When Ba2MnHfSe5 (Cmc21) is calculated with hybrid DFT (HSE06), the computed Eg (direct) is 1.56 eV and the computed SOC-corrected band gap is 1.40 eV.

When CrSO4·5H2O (P-1) is calculated with hybrid DFT (HSE06), the computed Eg (direct) is 4.13 eV.

When NaGdCu2F8 (I422) is calculated with hybrid DFT (HSE06), the computed Eg (direct) is 5.57 eV.

We ran hybrid DFT (HSE06) on Na2NpSe3 (C2/m) and found that its computed Eg (direct) is 2.27 eV.

When As2S3 (amorphous) is measured, the optical gap is 2.34 eV (optical absorption). When As2S3 (phase not stated) is measured, the smallest direct gap is 2.8 eV (single crystal, absorption). We ran hybrid DFT (HSE06) on As2S3 (C2/m) and found that its computed Eg (direct) is 1.56 eV and its computed SOC-corrected band gap is 1.43 eV.

We ran hybrid DFT (HSE06) on skutterudite Sn3Ir2Te3 and found that its computed Eg (direct) is 1.14 eV, its computed SOC-corrected band gap is 1.13 eV and its computed minimum direct band gap with spin-orbit coupling is 1.13 eV.

We ran GW (G₀W₀@r2SCAN) on LiYSe2 (R-3m) and found that its computed Eg (direct) is 4.27 eV, its Z_VBM is 0.78, its quasiparticle renormalization factor Z at the CBM is 0.80, its computed SOC-corrected band gap is 2.97 eV and its computed minimum direct band gap with spin-orbit coupling is 4.20 eV.

When C12H7ClFN3 (P-1) is calculated with r2SCAN+rVV10, the computed Eg (direct) is 2.63 eV.

When BaZn2As2 (Fddd) is calculated with r2SCAN+rVV10, the computed Eg (direct) is 0.42 eV.

When Ca5MnN5 (Pbcm) is calculated with DFT (r2SCAN), the computed Eg (direct) is 1.13 eV.

When Fr2NaHoCl6 (Fm-3m) is calculated with hybrid DFT (HSE06) (remark: 4f levels left out), the computed Eg (direct) is 6.68 eV, the computed SOC-corrected band gap is 6.59 eV and the computed minimum direct band gap with spin-orbit coupling is 6.59 eV.

We ran hybrid DFT (HSE06) on C24H20N2O10Pb2 (P-1) and found that its computed Eg (direct) is 4.64 eV, its computed SOC-corrected band gap is 4.44 eV and its computed minimum direct band gap with spin-orbit coupling is 4.50 eV.

When RbLiCdCl4 (P21/m) is calculated with hybrid DFT (HSE06), the computed Eg (direct) is 5.00 eV and the computed SOC-corrected band gap is 4.99 eV.

When RbKSnO3 (C2/c) is calculated with hybrid DFT (HSE06), the computed Eg (direct) is 3.84 eV, the computed SOC-corrected band gap is 3.84 eV and the computed minimum direct band gap with spin-orbit coupling is 3.84 eV.

When Np2O3Cl4 (P-1) is calculated with r2SCAN+rVV10, the computed Eg (direct) is 1.13 eV and the computed SOC-corrected band gap is 0.81 eV.

We ran hybrid DFT (HSE06) on C8H5F6NO4S2 (Fdd2) and found that its computed Eg (direct) is 5.36 eV and its computed SOC-corrected band gap is 5.36 eV.